DFT results

## ordered In₀.₂₅Al₀.₇₅As (space group Pm), same cell size and shape as InAl₃P₄
PBE0@PBE results
calculated band gap: 2.61 eV

## CaCdPH (space group R-3m)
hybrid DFT (HSE06) results
calculated band gap: 1.76 eV

## CaBr3 (space group P-1)
GW (G0W0 from r2SCAN) results
calculated band gap: 4.17 eV

## BaSrSbF (space group P4/nmm), same cell size and shape as BaSrBiF
hybrid DFT (HSE06) results
calculated band gap: 1.46 eV